ScAlIn2O6 (R3), -1.2% biaxial strain in the (10-10) plane by PBEsol => CBM effective mass 0.32 mₑ
cubic AlF$_3$ (aluminum fluoride) (Pm$\bar{3}$m), +1% isotropic strain within the (001) plane by PBEsol => CBM effective mass 0.55 mₑ
SnSe (tin selenide), sheet, isotropic in-plane strain of +1% by PW91 (remark: doubtful) => CBM effective mass 0.16 mₑ
monoclinic AuGaBr$_4$ (gold gallium bromide) (C2/m), in the unit cell of AuInBr$_4$ by PBE+D3(BJ) => CBM effective mass 0.39 mₑ
chalcopyrite zinc silicon arsenide, -3% isotropic strain within the (100) plane by mBJ => CBM effective mass 0.38 mₑ
trigonal Sr$_3$ZrTi$_2$O$_9$ (strontium zirconium titanium oxide) (P$\bar{3}$m1), +0.75% isotropic strain within the (11$\bar{2}$0) plane by PBEsol => CBM effective mass 0.57 mₑ
monoclinic ordered MgGa$_{0.5}$Al$_{1.5}$O$_4$ (C2/m), (100) in-plane biaxial strain of -2.4%, no out-of-plane cell relaxation by LDA => CBM effective mass 0.35 mₑ
MgCd2ZnTe4 (Pm) by PBEsol => CBM effective mass 0.09 mₑ
rhombohedral CaGeS$_2$ (R$\bar{3}$m) by PBEsol => CBM effective mass 0.28 mₑ
tetragonal NaBiSn$_2$O$_6$ (sodium bismuth tin oxide) (P4mm) by r2SCAN => CBM effective mass 0.30 mₑ
hexagonal ordered GaSe$_{0.5}$S$_{0.5}$ (P6$_3$mc), -0.5% isotropic strain within the (0001) plane by BLYP+D3(BJ) => CBM effective mass 0.13 mₑ
hexagonal ordered YIn$_{0.5}$Ga$_{0.5}$O$_3$ (P$\bar{6}$m2), (0001) in-plane biaxial strain of +3%, no out-of-plane cell relaxation by PBEsol => CBM effective mass 0.36 mₑ
monoclinic LiAg$_3$Al$_4$O$_8$ (lithium silver aluminum oxide) (C2) by r2SCAN => CBM effective mass 0.45 mₑ
monoclinic ordered Hf$_{0.25}$Zr$_{0.25}$Ti$_{0.5}$O$_2$ (Pm), ε = +2% along [001], all other strain components zero by RPBE => CBM effective mass 1.05 mₑ
BaSb2Te4, sheet by PBEsol => CBM effective mass 0.11 mₑ
trigonal Cd$_2$MgSeTe$_2$ (P3m1) by r2SCAN+rVV10 => CBM effective mass 0.12 mₑ
tetragonal Ba$_2$ScNbO$_6$ (barium scandium niobium oxide) (P4/mmm), +2% strain applied along the [110] axis by r2SCAN (remark: doubtful) => CBM effective mass 0.48 mₑ
Ca3BN3 (P4/mmm) by LDA => CBM effective mass 0.36 mₑ
tetragonal CCa$_4$I$_4$ (I4/mmm) by r2SCAN => CBM effective mass 0.18 mₑ
baddeleyite-type titanium dioxide by PBEsol => CBM effective mass 1.83 mₑ [observed: TiO2 (anatase, I41/amd): electron mass = 1 m_e (smallest effective mass, slightly oxygen-deficient)]
trigonal ScYAl$_2$O$_6$ (scandium yttrium aluminum oxide) (P$\bar{3}$m1), at a pressure of 2.5 GPa by PBEsol => CBM effective mass 0.41 mₑ
monoclinic Cu$_2$PbO$_2$ (copper lead oxide) (C2/c) by PBE => CBM effective mass 0.43 mₑ
MgCdZn2Si2O8 (C2), -1% biaxial strain in the (010) plane by SCAN => CBM effective mass 0.36 mₑ
trigonal ordered Si$_{0.5}$Ge$_{0.5}$ (P$\bar{3}$m1), -1.5% strain applied along the [0001] axis by WC => CBM effective mass 0.24 mₑ